At the r²SCAN+D3(BJ) level, orthorhombic Ta2NbVO10 (space group Amm2) shows a calculated smallest direct gap of 2.310 eV.